Formula; Symmetry; Case; Method; Remark; Result
amorphous Si3N4 surface with 4.3 NH2 nm⁻² and 4.3 NH nm⁻²; -; "RuO4 adsorbed on a full inhibitor layer of 1,2,4-triazole (bound by triazole + NH2* → C2H2N3* + NH3; 3.4 per nm²), less one molecule per cell,, 1.16 nm² cell"; optB88-vdW//r2SCAN+rVV10; "not checked against measurements; one patch of a glass that a learned potential made; the slab has a lower form"; molecular adsorption energy (negative if bound) -0.71 eV
amorphous InGaZnO4; -; "O atom (bonded to 1 In, 1 Ga and 1 Zn; 3.55 Å from the defect) at interstitial H (charge -1; as a hydroxyl; nearest metals Zn at 2.2 Å, Ga at 2.4 Å, Ga at 2.6 Å, In at 2.7 Å and Ga at 3.1 Å)"; HSE06 on r2SCAN geometries; "such values missed their lab check; a learned potential made the glass; the structure isn't a minimum in HSE06; metals trap two of the electrons, and in HSE06 such forms are almost never as stable as charge +1; includes a lasting rearrangement of the glass"; quadrupole coupling C_Q of ¹⁷O 6.10 MHz
diamond-cubic Ge; Fd-3m; Si on Ge's site, neutral, 1e20 defects/cm³; r2SCAN + T-matrix and Boltzmann transport; this method missed its lab check; "lattice thermal conductivity at 300 K (with only the defect's mass change) 54.6 W/(m K); lattice thermal conductivity at 300 K (with only the defect's force-constant change) 59.7 W/(m K)"
an isolated pair of neutral Ru and Te atoms; -; lowest electronic state found, head-on collision, by centre-of-mass energy; scalar-relativistic ωB97M-V; not checked against measurements; "distance of closest approach (at 1000 eV) 0.712 Å; distance of closest approach (at 3000 eV) 0.513 Å"
bare Mo(110) surface; -; "O atom (in CH2O; bonded to C, and to 2 Mo of the surface) of the adsorbed product of the step OMe* → H2C=O* + H* (earlier: OMe is adsorbed alone), coverage 0.89 per nm²"; r2SCAN ΔSCF on r2SCAN+rVV10 geometries; "not checked against measurements; the product may have lower forms"; "core-level O 1s binding-energy shift (relative to O bonded to H and C in gaseous MeOH, after adding the adsorbate-free surface's work function) -3.26 eV; initial-state part of the O 1s shift (relative to O bonded to H and C in gaseous MeOH, after adding the adsorbate-free surface's work function) 1.58 eV; final-state (screening) part of the O 1s shift (relative to O bonded to H and C in gaseous MeOH, after adding the adsorbate-free surface's work function) -4.84 eV"
NH3-covered Al-terminated Al3Ti(110); -; 1.4 nm² cell; rev-vdW-DF2; at best metastable in rev-vdW-DF2; "work function (5.7 per nm²) 2.23 eV; mean Bader charge per adsorbate (5.7 per nm²) -0.20 e"
N(CH3)2* + SiBr2* formation from SiBr2N(CH3)2* on the (210) plane of TiSi with a terminating Si layer (unit cell edges b < c < a); -; -; harmonic transition-state theory on rev-vdW-DF2; this method missed its lab check on barriers; "log10 of the forward rate constant in s⁻¹ (200 °C) 4.2; log10 of the forward rate constant in s⁻¹ (300 °C) 5.6; log10 of the forward rate constant in s⁻¹ (400 °C) 6.6; log10 of the backward rate constant in s⁻¹ (300 °C, per site at unit coverages) 8.1"
zinc blende Al0.75Sc0.25N with Gd on 2.08% of the cation sites; -; stress-free, one quasi-random Al35Sc12GdN48 cell; r2SCAN+rVV10; -; "effective coordination number of Al 4.0; mean bond length of Al 1.910 Å; effective coordination number of Sc 4.0; mean bond length of Sc 2.066 Å; effective coordination number of Gd 4.0; mean bond length of Gd 2.206 Å"